{"formula": "Na2PuBr2Cl4", "sg": "C2/m", "xc": "r2SCAN+U", "Pu–Cl nearest-neighbor distance [Å]": 2.62, "Pu–Br nearest-neighbor distance [Å]": 2.75, "Na–Cl nearest-neighbor distance [Å]": 2.81}
{"formula": "SmP5O14", "sg": "P21/c, monoclinic", "xc": "r2SCAN", "P–O nearest-neighbor distance [Å]": 1.46, "Sm–O nearest-neighbor distance [Å]": 2.37}
{"formula": "LaAg2In", "sg": "Fm-3m", "xc": "r2SCAN", "Ag–In nearest-neighbor distance [Å]": 3.12, "La–Ag nearest-neighbor distance [Å]": 3.12}
{"formula": "LiNbO3-type FeScO3", "sg": "R3c", "xc": "r2SCAN+U", "Fe–O nearest-neighbor distance [Å]": 1.96, "Sc–O nearest-neighbor distance [Å]": 2.07}
{"formula": "BaAcMnO4", "sg": "I4mm", "xc": "r2SCAN+U", "Mn–O nearest-neighbor distance [Å]": 1.99, "Ac–O nearest-neighbor distance [Å]": 2.53, "Ba–O nearest-neighbor distance [Å]": 2.62}
{"formula": "ordered TiPtGa0.5Al0.5", "sg": "P-6m2, hexagonal", "xc": "r2SCAN", "Pt–Al nearest-neighbor distance [Å]": 2.53, "Pt–Ga nearest-neighbor distance [Å]": 2.53, "dNN(Ti–Ti) [Å]": 2.69}
{"formula": "Sc5ZrAl4", "sg": "P4/mmm, tetragonal", "xc": "r2SCAN", "Sc–Al nearest-neighbor distance [Å]": 2.92, "Sc–Zr nearest-neighbor distance [Å]": 3.17}
{"formula": "ZrFeC", "sg": "P-62m", "xc": "r2SCAN", "Fe–C nearest-neighbor distance [Å]": 2.16, "Zr–C nearest-neighbor distance [Å]": 2.45}
{"formula": "TaMn2Co3", "sg": "Cmmm, orthorhombic", "xc": "r2SCAN", "Ta–Co nearest-neighbor distance [Å]": 2.51, "Mn–Co nearest-neighbor distance [Å]": 2.52}
{"formula": "CaNiSi3", "sg": "I4mm", "xc": "r2SCAN", "Ni–Si nearest-neighbor distance [Å]": 2.27, "Ca–Si nearest-neighbor distance [Å]": 3.00}
{"formula": "AsN", "sg": "Cm, monoclinic", "xc": "r2SCAN+rVV10", "dNN(N–N) [Å]": 1.09, "dNN(As–As) [Å]": 2.47}
{"formula": "Ag2AuGa", "sg": "P4/mmm, tetragonal", "xc": "r2SCAN", "dNN(Ag–Ag) [Å]": 2.81, "Au–Ga nearest-neighbor distance [Å]": 2.81}